Calculated properties

- 3C-SiC, oxygen on the carbon site, 1 × 10²⁰ cm⁻³ defects in the +1 charge state, 1 unpaired electron each, excluding scattering by free carriers: r2SCAN + T-matrix and Boltzmann transport (remark: this method missed its lab check on dopants that give free carriers; leaves out scattering by the defect's spin or reorientation) mean phonon-defect scattering rate from the mass change alone (2 THz) 0.0013 ns⁻¹, mean phonon-defect scattering rate from the mass change alone (3 THz) 0.0070 ns⁻¹, mean phonon-defect scattering rate from the mass change alone (4 THz) 0.024 ns⁻¹, mean phonon-defect scattering rate from the mass change alone (6 THz) 0.14 ns⁻¹, mean phonon-defect scattering rate from the mass change alone (8 THz) 0.67 ns⁻¹, mean phonon-defect scattering rate from the mass change alone (12 THz) 0.87 ns⁻¹
- initially unpassivated ruthenium (0001) surface with bromine adsorbed to an areal density of 1.3 atoms/nm², A = 0.76 nm² per surface cell: r2SCAN+rVV10 (remark: from a provisional projection) mean Br-Ru ICOHP (added Br bonded to 3 Ru, in an fcc hollow) -1.77 eV, mean Br-Ru bond order ICOBI (added Br bonded to 3 Ru, in an fcc hollow) 0.29
- an extra Ru atom in amorphous SiOCN with 11% H, mean over cells' lowest sites: PBEsol on r2SCAN geometries (remark: not checked against measurements; the glass is a bond-switching model; this method may prefer other sites) transition level above valence band (+1/0) 0.83 eV, transition level above valence band (0/-1) 2.54 eV
- non-crystalline InGaZnO4 formed by cooling at 3 kelvin per picosecond, Zn atom (bonded to 4 O; 2.72 Å from the defect) at interstitial H (charge +1; as a hydroxyl; nearest metals In at 2.5 Å, In at 2.7 Å, In at 2.7 Å, Zn at 2.7 Å and Ga at 2.7 Å): DFT-r2SCAN (remark: not checked against measurements; a learned potential made the glass; without the cell's charged background, about 0.2 eV higher per unit of positive charge; with the core hole its sign may differ) initial-state Zn 1s binding-energy shift (relative to its element's mean in the defect-free film) 0.41 eV, initial-state Zn 1s binding-energy shift (relative to the same atom without the defect) 0.15 eV
- amorphous HfO2 film surface with an areal OH density of 6.7/nm², tricarbonyl(trimethylenemethane)ruthenium adsorbed, surface cell area 1.19 nm², p = 10 Pa: transition-state theory on r2SCAN+rVV10 (remark: not checked against measurements; one patch of a glass that a learned potential made) log10 of the equilibrium fractional coverage by the intact molecule, ignoring reactions (250 °C) -5.6
- HfF4(100), reaction Hf* + 4 F* + SiCl4(g) → Hf vacancy + HfF3Cl(g) + SiFCl3(g) at a top Hf atom (originally bonded to 6 F), 1.52 nm² cell: HSE06-D3(BJ)//r2SCAN+rVV10 (remark: r2SCAN+rVV10 missed its lab check on which materials etch) overall reaction energy per atom removed 2.91 eV
- baddeleyite-type (P21/c) Hf0.5Zr0.5O2 with La substituting 6.25% of the cations, dopant-compensating vacancies on 1.56% of the O sites and additional uncompensated vacancies on 1.56% of the O sites, stress-free, Hf15Zr15La2O62 SQS supercell, one configuration: DFT-HSE06 (remark: not checked against measurements) shortest edge of the pseudocubic cell 5.152 Å, middle edge of the pseudocubic cell 5.221 Å, longest edge of the pseudocubic cell 5.325 Å
- amorphous Al2O3 with 7.2 OH per nm², reaction O-H* + Ru(C6H6)(chd) → O-Ru(C6H6)(chd·H)* (Ru(C6H6)(chd) = (benzene)(1,3-cyclohexadiene)ruthenium), 1.11 nm² cell, gas at 10 Pa: transition-state theory on r2SCAN+rVV10 (remark: this method missed its lab check on sticking probabilities; a lower path may exist; includes a surface proton's move; one patch of a glass that a learned potential made; other bonds change too; the product can fall back, so it assumes a further step that takes 1 s; the slab has a lower form) log10 of the net rate per site in s⁻¹, ignoring competing reactions (150 °C) -6.0, log10 of the net rate per site in s⁻¹, ignoring competing reactions (250 °C) -7.8, log10 of the net rate per site in s⁻¹, ignoring competing reactions (350 °C) -9.0, log10 of the net rate per site in s⁻¹, ignoring competing reactions (450 °C) -9.8
- pristine W(110), reaction HfCl4 → HfCl3* + Cl* at a full inhibitor layer of tris(dimethylamino)(methyl)silane (bound by SiMe(NMe2)3 → SiC5H15N2* + C2H6N*; 1.3 per nm²), less one molecule per cell,, surface cell area 1.48 nm², p = 10 Pa: transition-state theory on r2SCAN+rVV10 (remark: not checked against measurements; with estimated vibrations) log10 of the prefactor of the reaction from the adsorbed state in s⁻¹ (250 °C) 13.1, log10 of the rate constant of the reaction from the adsorbed state in s⁻¹ (250 °C) 9.2
- tantalum nitride (Ta2N) in P-31m, #162, vacancy-mediated migration of tin, Ta-site substitutional–vacancy pair, vacancy also on the Ta site: optB86b-vdW on r2SCAN geometries (remark: the same calculation in r2SCAN missed its lab check) activation energy of diffusion at a fixed vacancy concentration 3.27 eV
- elementary step CH3C* + O* → CH2C* + OH* on Rh(111): harmonic transition-state theory on r2SCAN+rVV10//rev-vdW-DF2 (remark: the same calculation in rev-vdW-DF2 missed its lab check on barriers; the slab's lower magnetic state isn't used) log10 of the forward rate constant in s⁻¹ (200 °C, per site at unit coverages) -2.0, log10 of the forward rate constant in s⁻¹ (300 °C, per site at unit coverages) 0.5, log10 of the forward rate constant in s⁻¹ (400 °C, per site at unit coverages) 2.4, log10 of the backward rate constant in s⁻¹ (300 °C, per site at unit coverages) 4.3
- Ni(C4H13N3)(H2O)3²⁺ (aq), octahedral, triplet, ligand bound by 3 amine N; ligand, in any protonation state: diethylenetriamine: ωB97M-V/SMD//B3LYP-D4 with no outer waters intrinsic atomic orbital charge on Ni 1.32 e, intrinsic atomic orbital charge on the diethylenetriamine ligand 0.43 e, mean intrinsic atomic orbital charge per water ligand 0.08 e, intrinsic atomic orbital charge on the most positive H 0.432 e, spin population on Ni 1.72
- alpha-GaN, iridium on the gallium site, [defect] = 1×10²⁰ cm⁻³, q = +2, ignoring scattering from mobile carriers: HSE06 (partly with r2SCAN force constants) + T-matrix and Boltzmann transport (remark: the same calculation in r2SCAN missed its lab check on dopants that give free carriers; from a small supercell, whose images affect the defect strongly) mean phonon-defect scattering rate from the mass change alone (1 THz) 0.15 ns⁻¹, mean phonon-defect scattering rate from the mass change alone (1.5 THz) 0.97 ns⁻¹, mean phonon-defect scattering rate from the mass change alone (2 THz) 4.4 ns⁻¹, mean phonon-defect scattering rate from the mass change alone (3 THz) 86 ns⁻¹, mean phonon-defect scattering rate from the mass change alone (4 THz) 86 ns⁻¹, mean phonon-defect scattering rate from the mass change alone (6 THz) 34 ns⁻¹
- Ti substituting for Sc at the Σ5 (210)[001] symmetric tilt grain boundary in L12 Al3Sc, 2.68 solute atoms per nm²: DFT-r2SCAN shortest Ti-Al distance 2.75 Å, expansion normal to the boundary, relative to the clean one 0.00 Å
- Y-doped rocksalt Al0.83Sc0.17N with 8.33% of the cation sites substituted, stress-free, Al36Sc8Y4N48 SQS supercell, one configuration: DFT-r2SCAN (remark: the same calculation in r2SCAN+rVV10 missed its lab check) energy relative to the wurtzite phase 273.8 meV per formula unit
- oxygen-transfer redox reaction RhCl3(g) + N2O(g) → RhOCl3(g) + N2(g): ωB97X-D3(BJ) (remark: a ground state's spin is unsure) reaction entropy at 298 K and 1 bar -10.6 J/(mol K), zero-point contribution to the reaction enthalpy -6.1 kJ/mol